Q: What does r2SCAN+rVV10 give for a near-interface Si dangling bond with two O and one Si back-bonds at SiO2 on Si(001) (model 2) (0.9 Å into the amorphous SiO2 from interface 1, total charge 0, reaction: Si-H + H2O → Si-OH + H2) (remark: one path at one site in one model; not checked against measurements)?
A: The initial-state energy E_IS referenced to the isolated neutral passivated dangling bond and H2O(g) is -0.44 eV and the transition-state energy E_TS referenced to the isolated neutral passivated dangling bond and H2O(g) is 1.01 eV.

Task: estimate the HISS result for an unsaturated Si bond (backing atoms Ge, Ge, O) in the vicinity of the boundary between HfO2/SiO2 and Si0.75Ge0.25(001) constrained to the Si in-plane lattice parameter (0.4 Å into the Si0.75Ge0.25 from interface 4, the lower (001) face of Si0.75Ge0.25 against SiO2, total charge 0, reaction: Si-F + H2O → Si-OH + HF) (remark: one path at one site in one model; the molecule starts bonded to another atom; not checked against measurements).
Answer: initial-state energy E_IS referenced to the isolated neutral passivated dangling bond and H2O(g) -1.46 eV

Q: What does r2SCAN+rVV10 give for a Si dangling bond (backed by three Si, a model of the Pb1 centre) near the interface of Si4O5N2 on Si(001) (1.0 Å into the Si from interface 2, total charge 0, reaction: among the atoms of Si-F + H2O, a step that breaks Si-F and Si-O and forms Si-O and Si-F) (remark: one path at one site in one model; not checked against measurements)?
A: The initial-state energy E_IS referenced to the isolated neutral passivated dangling bond and H2O(g) is -0.54 eV and the relative energy of the final state (zero = neutral passivated site alone + H2O gas) is 0.26 eV.

Q: What does RPBE give for a C_3≡Si• defect near the interface of SiO2 on the polar faces of 4H-SiC (0.8 Å into the 4H-SiC from interface 1, the Si face, (0001), of 4H-SiC against SiO2, total charge 0, reaction: Si-Cl + H2O → Si-OH + HCl) (remark: one path at one site in one model; an end point may not be fully relaxed; not checked against measurements)?
A: The initial-state energy E_IS referenced to the isolated neutral passivated dangling bond and H2O(g) is 0.61 eV and the transition-state energy E_TS referenced to the isolated neutral passivated dangling bond and H2O(g) is 2.18 eV.